transition state in the aqueous cleavage of the P-F bond of [PH(O)2-F]⁻ by OH⁻, 3 further explicit waters, etchant at 1 mol/L, direct path with no adduct; at this point: P-O forms and P-F breaks by ωB97M-V/SMD//B3LYP-D4 (remark: continuum solvation is poor at so high a charge) => P(central)–F(leaving) Wiberg index 0.43, central P atomic charge (IAO) 1.94 e, partial charge on the leaving fluorine from intrinsic atomic orbital analysis -0.67 e, bond order (Wiberg) of the nascent P–O bond 0.29